Formula; Symmetry; Case; Functional; Remark; Result
an interstitial O2 molecule in amorphous In-Ga-Zn oxide (In:Ga:Zn = 5:1:6); -; charge -2, as a peroxide ion, with O bonded to Zn at 1.97 Å, In at 2.28 Å, and O bonded to In at 2.19 Å, In at 2.27 Å; r2SCAN; "a learned potential made the glass; in a larger cell the conduction band may take its electrons"; "O-O bond length 1.486 Å; highest harmonic wavenumber of the defect's atoms, with the host held 853 cm-1; mean Bader charge of that O -0.71 e"
rhombohedral IGZO; R3m; substitutional Sn on the Zn site; r2SCAN; -; Bader charge of the Sn atom (defect charge +2) 2.47 e
trigonal silicon(IV) oxide; P3₁21; cleavage on the (0001) plane, α-quartz phase, O/O termination, interlayer spacing of 0.54 Å at the cut; r²SCAN+rVV10 on r²SCAN geometries; not checked against measurements; "rigid work of separation (both faces together, unrelaxed) 7.27 J/m²; peak traction (in rigid separation, estimated at r2SCAN's peak opening) 57.4 GPa"
heavily doped Ge (Fd-3m) with Ga substituting for 1.85% of the host atoms (8.1×10²⁰ cm⁻³); -; neutral dopants in a periodic supercell, undoped r2SCAN lattice parameters, without SOC, CBM taken at L; TASK on r²SCAN geometries; not checked against measurements; "Fermi level below the valence band edge (undoped host with as many holes in rigid bands) 0.401 eV; density of states at the Fermi level (undoped host with as many holes in rigid bands) 3.4e+21 per eV per cm³"
gas-phase reaction CH3CHNCH3 → CH3CHN + CH3; -; -; a collision-limit estimate on ωB97M(2)//PBE0-D3(BJ) with Lindemann falloff; not checked against measurements; log10 of an upper bound on the rate constant in s⁻¹ (300 °C, in 100 Pa of N2) -10.0
carbon-bridged OSG (SiCOH) with bridging CH₂:O = 1:3 (model Si₃₂C₁₆O₄₈H₃₂); -; one NO molecule, at the TS, bottleneck of one cell, d(center–nearest atom) = 1.82 Å in the unperturbed host, guest–host d_min = 2.21 Å for O···H; r²SCAN+rVV10; "the glass is a bond-switching model; the search can miss sites where the gas takes an electron or reacts"; "harmonic wavenumber of the guest with the glass held still (highest mode) 1970 cm-1; harmonic wavenumber of the guest with the glass held still (2nd highest mode) 200 cm-1; harmonic wavenumber of the guest with the glass held still (3rd highest mode) 150 cm-1; harmonic wavenumber of the guest with the glass held still (4th highest mode) 100 cm-1; harmonic wavenumber of the guest with the glass held still (5th highest mode) 90 cm-1"
gas-phase dissociative ionization e⁻ + LaCl2(NMe2) → LaCl(NMe2)⁺ + Cl + 2 e⁻; -; -; PBE0-D3(BJ)//ωB97X-D3(BJ); not checked against measurements; thermochemical threshold energy at 0 K 10.45 eV
reaction of RhF₆ gas with 3 Al(CH₃)₃ gas to form solid rhodium, 3 Al(CH₃)F₂(g) and 6 CH₃(g); -; -; ωB97M-V with measured sublimation enthalpies; this method missed its lab check; reaction enthalpy at 298 K -8.33 eV
4H-carborundum; P6₃mc; Ru interstitial, lowest-energy structure taken separately for each charge; HSE06; not checked against measurements; "relaxation volume (charge -1, Fermi level at the valence band top) 17.9 Å³; relaxation volume (charge -1, Fermi level at the conduction band bottom) 17.6 Å³; slope of the formation energy with tensile biaxial strain in the (001) plane (charge -1, Fermi level at the valence band top) -457 meV/%; slope of the formation energy with tensile strain under uniaxial stress along [100] (charge -1, Fermi level at the valence band top, minimum over orientations) -206 meV/%; slope of the formation energy with tensile strain under uniaxial stress along [100] (charge -1, Fermi level at the valence band top, maximum over orientations) -141 meV/%"
interstitial hydrogen close to the interface between Al₂SiO₅ and GaN(0001); -; 5.1 Å into the GaN from interface 2, the N face, (000-1), of GaN against Al2SiO5, bonded to 1 Ga + 1 N at charge +1, bonded to 3 Ga at charge -1, Fermi level at the VBM of GaN, against H2 molecules; HSE06; "one site in one model; not checked against measurements"; "formation energy (charge +1) -0.64 eV; formation energy (charge 0) 3.00 eV; formation energy (charge -1) 4.90 eV"
(Mg, V)-codoped w-AlN with Mg on 8.33% and V on 4.17% of cation sites; -; zero stress, one Al₄₂Mg₄V₂N₄₈ special quasirandom structure (SQS), single-domain; r2SCAN; not checked against measurements; "piezoelectric constant e33 1.51 C/m²; piezoelectric constant e31 -0.55 C/m²; piezoelectric constant e15 -0.27 C/m²; piezoelectric constant e31,f of a clamped film -1.03 C/m²"
amorphous HfO₂ film surface with an areal OH density of 6.7/nm²; -; "reaction Hf(NMe2)4 → HfC8H24N4(H)* (in which the surface's O-H bond parts, with what it took from the surface in brackets; Hf(NMe2)4 = tetrakis(dimethylamido)hafnium) at a full inhibitor layer of trimethoxy(propyl)silane (bound by Si(nPr)(OMe)3 + H* → SiC5H13O2* + CH4O; 2.5 per nm²), simulation cell cross-section 1.19 nm²"; optB88-vdW//r²SCAN+rVV10; "not checked against measurements; one patch of a glass that a learned potential made"; reaction energy (from the separated reactants to the adsorbed products) -0.28 eV
free pair of neutral oxygen and niobium atoms; -; lowest electronic state identified; scalar-relativistic r²SCAN; -; "highest occupied orbital energy (1 Å apart) -3.29 eV; highest occupied orbital energy (1.1 Å apart) -3.57 eV; highest occupied orbital energy (1.2 Å apart) -3.58 eV; highest occupied orbital energy (1.3 Å apart) -3.69 eV; highest occupied orbital energy (1.4 Å apart) -3.88 eV"
hydrogen-terminated Si(001)-2×1 surface with SB steps in the non-rebonded configuration; -; reaction Cl(g) + H* → HCl(g) (abstraction by a radical) at a surface Si atom at a step's edge, periodic surface cell, 4.73 nm²; r²SCAN+rVV10; "this method missed its lab check on barriers; a barrierless path may exist; other bonds change too"; "transition-state energy (relative to the separated reactants) -0.88 eV; reverse barrier (from the adsorbed products) 0.48 eV"
N_O in amorphous In-Ga-Zn-O (In:Ga:Zn = 1:1:4); -; O site with original O–Zn bond lengths of 1.94, 1.99, 2.01 and 2.02 Å, EF at the CBM, referenced to ½N₂ and ½O₂; HISS; "a learned potential made the glass; not checked against measurements, and a related check on crystals missed; one site in one model; may include the glass's own relaxation; includes a lasting rearrangement of the glass"; formation energy (charge +1) 5.66 eV
hydroxyl-terminated α-Al₂O₃(0001) (15.3 μ-OH/nm²); -; "band of the O-H stretch of weakly hydrogen-bonded OH bonded to two Al (the lower in wavenumber of 2 such; one mode per cell) at the reacting site after the step O-H* + SiMe2(NMe2)2 → O-SiMe2(NMe2)* + HNMe2, supercell cross-section 1.4 nm²"; rev-vdW-DF2; "such values missed their lab check in r2SCAN+rVV10; the product may have lower forms"; harmonic wavenumber 3722 cm-1